Computed values

PBE0 gives Ca on Hf's site next to Ta on Hf's site in monoclinic HfO2 (P21/c) a binding energy Eb (positive if bound) for (Ca_{Hf}–Ta_{Hf})⁻¹ from Ca_{Hf}⁻² + Ta_{Hf}⁺¹ of 0.62 eV, a binding energy Eb (positive if bound) for (Ca_{Hf}–Ta_{Hf})⁻² from Ca_{Hf}⁻² + Ta_{Hf}⁰ of 0.15 eV and a binding energy Eb (positive if bound) for (Ca_{Hf}–Ta_{Hf})⁻³ from Ca_{Hf}⁻² + Ta_{Hf}⁻¹ of -0.31 eV.